Simulation summary

crystal & space group & theory & remark & heat of formation [eV atom⁻¹] \\
\hline
SrTeF$_{6}$ & C2/m & PBEsol+D3(BJ) & doubtful: it includes the strain energy of another functional's geometry & -2.77 \\
MgZnAgF$_{5}$ & Cmc2$_{1}$ & DFT-r2SCAN & - & -2.66 \\
Sr$_{4}$CrMoO$_{8}$ & Cmmm & DFT-r2SCAN & - & -2.84 \\
Y$_{2}$Ir$_{4}$RhB$_{4}$ & Fmmm & DFT-HSE06 & - & -0.91 \\